First-principles data

Compound & System & Theory & Remark & Diagonal component of the surface stress tensor along the 5.12 Å cell edge (tension positive) [N/m] & τ$_{⊥}$ (surface stress normal to the 5.12 Å cell edge, tension positive) [N/m] & Shear surface stress along the 5.12 Å cell edge (absolute value) [N/m] \\
\hline
unsupported 6-cation-layer slab model of the brookite TiO$_{2}$ (010) surface & indexed on a 9.2 × 5.4 × 5.1 Å cell, with 2 HF taken up on each face per 47 Å² cell & r2SCAN+rVV10 & not checked against measurements & -0.87 & -0.78 & 0.01 \\